Simulation summary

Crystal & System & Method & Remark & Result \\
\hline
an isolated pair of neutral Ne and Re atoms & lowest electronic state found, head-on collision, by centre-of-mass energy & scalar-relativistic ωB97M-V & not checked against measurements & turning-point distance for a collision energy of 300 eV 0.722 Å; turning-point distance for a collision energy of 1000 eV 0.515 Å; turning-point distance for a collision energy of 3000 eV 0.3524 Å \\
two-atom system of uncharged Rb and W in free space & lowest-energy electronic solution found, head-on encounter, energy as E$_{CM}$ & scalar-relativistic PBE0 & not checked against measurements & turning-point distance for a collision energy of 300 eV 0.938 Å; turning-point distance for a collision energy of 1000 eV 0.691 Å; turning-point distance for a collision energy of 3000 eV 0.510 Å \\
an isolated pair of neutral Ta and W atoms & lowest electronic state found, head-on collision, by centre-of-mass energy & scalar-relativistic r2SCAN & not checked against measurements & turning-point distance for a collision energy of 300 eV 0.972 Å; turning-point distance for a collision energy of 1000 eV 0.753 Å; turning-point distance for a collision energy of 3000 eV 0.575 Å \\
two-atom system of uncharged Li and Au in free space & lowest-energy electronic solution found, head-on encounter, energy as E$_{CM}$ & scalar-relativistic Hartree-Fock & not checked against measurements & turning-point distance for a collision energy of 1000 eV 0.3585 Å; turning-point distance for a collision energy of 3000 eV 0.2239 Å \\
two-atom system of uncharged Ni and Y in free space & lowest-energy electronic solution found, head-on encounter, energy as E$_{CM}$ & scalar-relativistic ωB97M-V & not checked against measurements & turning-point distance for a collision energy of 1000 eV 0.597 Å; turning-point distance for a collision energy of 3000 eV 0.4156 Å \\
an isolated pair of neutral Ga and Xe atoms & lowest electronic state found, head-on collision, by centre-of-mass energy & scalar-relativistic LDA & not checked against measurements & turning-point distance for a collision energy of 1 eV 2.355 Å; turning-point distance for a collision energy of 3 eV 2.095 Å; turning-point distance for a collision energy of 10 eV 1.770 Å; turning-point distance for a collision energy of 30 eV 1.467 Å; turning-point distance for a collision energy of 100 eV 1.147 Å; turning-point distance for a collision energy of 300 eV 0.897 Å \\
two-atom system of uncharged K and Nb in free space & lowest-energy electronic solution found, head-on encounter, energy as E$_{CM}$ & scalar-relativistic r2SCAN & not checked against measurements & turning-point distance for a collision energy of 1000 eV 0.561 Å; turning-point distance for a collision energy of 3000 eV 0.384 Å \\
two-atom system of uncharged P and Zn in free space & lowest-energy electronic solution found, head-on encounter, energy as E$_{CM}$ & scalar-relativistic PBE0 & not checked against measurements & turning-point distance for a collision energy of 1000 eV 0.4771 Å; turning-point distance for a collision energy of 3000 eV 0.3188 Å \\
two-atom system of uncharged Co and Hf in free space & lowest-energy electronic solution found, head-on encounter, energy as E$_{CM}$ & scalar-relativistic MP2 & not checked against measurements; lacks spin-orbit coupling, which matters here; less sure, as one determinant describes the pair poorly; far from CCSD(T), as second order isn't enough & turning-point distance for a collision energy of 30 eV 1.224 Å \\
an isolated pair of neutral Mn and Tl atoms & lowest electronic state found, head-on collision, by centre-of-mass energy & scalar-relativistic PBE0 & not checked against measurements; lacks spin-orbit coupling, which matters here & turning-point distance for a collision energy of 1 eV 2.183 Å; turning-point distance for a collision energy of 3 eV 1.993 Å; turning-point distance for a collision energy of 10 eV 1.717 Å; turning-point distance for a collision energy of 30 eV 1.454 Å; turning-point distance for a collision energy of 100 eV 1.147 Å \\
two-atom system of uncharged Ge and Ru in free space & lowest-energy electronic solution found, head-on encounter, energy as E$_{CM}$ & scalar-relativistic MP2 & not checked against measurements & turning-point distance for a collision energy of 30 eV 1.325 Å; turning-point distance for a collision energy of 100 eV 1.089 Å \\
two-atom system of uncharged Si and Br in free space & lowest-energy electronic solution found, head-on encounter, energy as E$_{CM}$ & scalar-relativistic LDA & not checked against measurements & turning-point distance for a collision energy of 1000 eV 0.4998 Å; turning-point distance for a collision energy of 3000 eV 0.3277 Å \\
two-atom system of uncharged Ne and Cr in free space & lowest-energy electronic solution found, head-on encounter, energy as E$_{CM}$ & scalar-relativistic CCSD(T) & not checked against measurements & turning-point distance for a collision energy of 1 eV 1.943 Å; turning-point distance for a collision energy of 3 eV 1.629 Å; turning-point distance for a collision energy of 10 eV 1.340 Å; turning-point distance for a collision energy of 30 eV 1.103 Å; turning-point distance for a collision energy of 100 eV 0.814 Å; turning-point distance for a collision energy of 300 eV 0.586 Å \\
two-atom system of uncharged Be and Zn in free space & lowest-energy electronic solution found, head-on encounter, energy as E$_{CM}$ & scalar-relativistic r2SCAN & not checked against measurements & turning-point distance for a collision energy of 1000 eV 0.2983 Å; turning-point distance for a collision energy of 3000 eV 0.1813 Å \\
an isolated pair of neutral Cd and Lu atoms & lowest electronic state found, head-on collision, by centre-of-mass energy & scalar-relativistic ωB97M-V & not checked against measurements & turning-point distance for a collision energy of 1 eV 2.409 Å; turning-point distance for a collision energy of 3 eV 2.159 Å; turning-point distance for a collision energy of 10 eV 1.823 Å; turning-point distance for a collision energy of 30 eV 1.514 Å; turning-point distance for a collision energy of 100 eV 1.209 Å; turning-point distance for a collision energy of 300 eV 0.959 Å \\
an isolated pair of neutral Ga and Au atoms & lowest electronic state found, head-on collision, by centre-of-mass energy & scalar-relativistic MP2 & not checked against measurements & turning-point distance for a collision energy of 1 eV 1.794 Å; turning-point distance for a collision energy of 3 eV 1.726 Å; turning-point distance for a collision energy of 10 eV 1.583 Å; turning-point distance for a collision energy of 30 eV 1.391 Å; turning-point distance for a collision energy of 100 eV 1.146 Å; turning-point distance for a collision energy of 300 eV 0.909 Å \\
two-atom system of uncharged Si and Lu in free space & lowest-energy electronic solution found, head-on encounter, energy as E$_{CM}$ & scalar-relativistic LDA & not checked against measurements & turning-point distance for a collision energy of 1000 eV 0.555 Å; turning-point distance for a collision energy of 3000 eV 0.3869 Å \\
two-atom system of uncharged Sc and In in free space & lowest-energy electronic solution found, head-on encounter, energy as E$_{CM}$ & scalar-relativistic MP2 & not checked against measurements & turning-point distance for a collision energy of 1 eV 2.233 Å; turning-point distance for a collision energy of 10 eV 1.701 Å; turning-point distance for a collision energy of 30 eV 1.419 Å; turning-point distance for a collision energy of 100 eV 1.103 Å; turning-point distance for a collision energy of 300 eV 0.836 Å; turning-point distance for a collision energy of 1000 eV 0.603 Å \\
an isolated pair of neutral B and Ga atoms & lowest electronic state found, head-on collision, by centre-of-mass energy & scalar-relativistic r2SCAN & not checked against measurements & turning-point distance for a collision energy of 1 eV 1.495 Å; turning-point distance for a collision energy of 3 eV 1.405 Å; turning-point distance for a collision energy of 10 eV 1.223 Å; turning-point distance for a collision energy of 30 eV 0.982 Å; turning-point distance for a collision energy of 100 eV 0.717 Å; turning-point distance for a collision energy of 300 eV 0.522 Å \\
two-atom system of uncharged Nb and Os in free space & lowest-energy electronic solution found, head-on encounter, energy as E$_{CM}$ & scalar-relativistic ωB97M-V & not checked against measurements & turning-point distance for a collision energy of 300 eV 0.943 Å; turning-point distance for a collision energy of 1000 eV 0.714 Å; turning-point distance for a collision energy of 3000 eV 0.525 Å \\
two-atom system of uncharged C and Nb in free space & lowest-energy electronic solution found, head-on encounter, energy as E$_{CM}$ & scalar-relativistic CCSD(T) & not checked against measurements & turning-point distance for a collision energy of 1 eV 1.301 Å; turning-point distance for a collision energy of 3 eV 1.260 Å; turning-point distance for a collision energy of 10 eV 1.161 Å; turning-point distance for a collision energy of 30 eV 1.015 Å; turning-point distance for a collision energy of 100 eV 0.810 Å; turning-point distance for a collision energy of 300 eV 0.606 Å \\
an isolated pair of neutral P and Br atoms & lowest electronic state found, head-on collision, by centre-of-mass energy & scalar-relativistic Hartree-Fock & not checked against measurements & turning-point distance for a collision energy of 1000 eV 0.513 Å; turning-point distance for a collision energy of 3000 eV 0.336 Å \\
two-atom system of uncharged Cu and W in free space & lowest-energy electronic solution found, head-on encounter, energy as E$_{CM}$ & scalar-relativistic CCSD(T) & not checked against measurements; lacks spin-orbit coupling, which matters here; less sure, as one determinant describes the pair poorly & turning-point distance for a collision energy of 1 eV 1.850 Å; turning-point distance for a collision energy of 3 eV 1.740 Å; turning-point distance for a collision energy of 100 eV 1.076 Å \\
two-atom system of uncharged B and Re in free space & lowest-energy electronic solution found, head-on encounter, energy as E$_{CM}$ & scalar-relativistic CCSD(T) & not checked against measurements; lacks spin-orbit coupling, which matters here & turning-point distance for a collision energy of 1 eV 1.438 Å; turning-point distance for a collision energy of 3 eV 1.373 Å; turning-point distance for a collision energy of 10 eV 1.236 Å; turning-point distance for a collision energy of 30 eV 1.056 Å; turning-point distance for a collision energy of 100 eV 0.822 Å; turning-point distance for a collision energy of 300 eV 0.616 Å \\